{"compound": "MoCaO₄", "space_group": "I4₁/amd", "system": "fixed CaCrO₄ cell", "method": "r2SCAN meta-GGA", "conduction-band effective mass [m0]": 1.08}
{"compound": "ZrSiC₂", "space_group": "P3m1", "method": "DFT (PBEsol)", "remark": "doubtful", "conduction-band effective mass [m0]": 0.24}
{"compound": "3C-SiC", "space_group": "F-43m", "system": "+2% uniaxial strain along [110]", "method": "DFT (PBEsol)", "remark": "doubtful: the result may have an error that comes from the set-up or the analysis", "conduction-band effective mass [m0]": 0.30, "experiment": "unstrained SiC (3C, F-43m): electron mass = 0.32 m_e (conductivity)"}
{"compound": "nitratine (NaNO3)", "space_group": "R-3c", "method": "PBE+D3", "conduction-band effective mass [m0]": 2.50}
{"compound": "InP", "system": "+1.5% (001) biaxial strain, out-of-plane dimension fixed", "method": "vdW-DF-C09", "remark": "doubtful: the gap is so narrow that the bands may be inverted", "conduction-band effective mass [m0]": 0.03, "experiment": "unstrained InP (F-43m): electron mass = 0.08 m_e (300 K)"}
{"compound": "CsSbF₆", "space_group": "R3̄", "method": "revPBE", "conduction-band effective mass [m0]": 0.94}
{"compound": "AlBP₂", "space_group": "P4̄m2", "system": "under an applied pressure of 15 GPa", "method": "r2SCAN meta-GGA", "conduction-band effective mass [m0]": 0.43}
{"compound": "B₂PSb", "space_group": "R3m", "system": "uniaxially strained by +3% along [0001]", "method": "PBE+D3(BJ)", "remark": "doubtful: the gap is so narrow that the bands may be inverted", "conduction-band effective mass [m0]": 0.31}